{"compound": "PdAgZn", "space_group": "I4mm", "method": "r2SCAN+rVV10", "E_form [eV atom⁻¹]": -0.3}
{"compound": "L12 CrPt3", "method": "SevenNet-l3i5 (machine-learned potential)", "E_form [eV atom⁻¹]": -0.3}
{"compound": "In2Ti2O7", "space_group": "C2/m", "method": "CAM-B3LYP+SOC", "atomic volume [Å3/atom]": 14}
{"compound": "RuIr3O8", "space_group": "R-3", "method": "r2SCAN meta-GGA", "ρ(300 K) [μΩ·cm]": 22}
{"compound": "SrCuZn2In", "space_group": "Imm2", "system": "on the lattice of SrAgZn2In", "method": "DFT (PBEsol)", "λep": 0.602, "electron MFP at 300 K [nm]": 5.971}
{"compound": "Sc2TeS", "space_group": "P63/mmc", "method": "WC", "E_form [eV atom⁻¹]": -1.7}
{"compound": "HgRhF6", "space_group": "R-3", "method": "N12", "remark": "doubtful: it includes the strain energy of another functional's geometry", "E_form [eV atom⁻¹]": -1.5}
{"compound": "Cd3Ga3Te2SeI3", "space_group": "P31m", "method": "rVV10", "minimum optical phonon frequency ω_min at the Γ point (imaginary modes negative) [1/cm]": 31.01}